Computed values

A neutral Se vacancy (site 1 of 3) in Mg3Zn5S5Se3 (P3m1) (64-atom cell) was studied in HSE06, where its computed maximum gap around the Fermi energy equals 2.300 eV and its computed highest occupied to lowest unoccupied eigenvalue gap equals 2.300 eV. The point defect V$_{Te}^{0}$ (next to 3 Sb) in a sheet of ScSbSe$_2$Te (30-atom supercell) was studied in PBEsol, where its computed maximum gap around the Fermi energy equals 0.387 eV and its computed highest occupied to lowest unoccupied eigenvalue gap equals 0.387 eV.